| crystal | system | functional | remark | free-surface segregation energy from its most stable form, off the lattice sites beside an empty Co site, in bulk CoSi2 (negative if bound) (solute on the Si3N4 fracture surface) [eV] |
|---|---|---|---|---|
| Si-terminated CoSi<sub>2</sub>(111)/β-Si<sub>3</sub>N<sub>4</sub>(0001) coincidence interface with Mg on the Co site | one solute atom per 0.49 nm², matched at 4:1 surface cells, rotated by 0°, Si3N4 strained by -1.2% and -1.2% | r2SCAN | not checked against measurements; an idealized interface, with no sites tried inside the Si3N4; depends on the coverage, as the cell is narrow; the fracture surfaces are metastable; includes a transfer of charge that parted faces wouldn't have | -3.29 |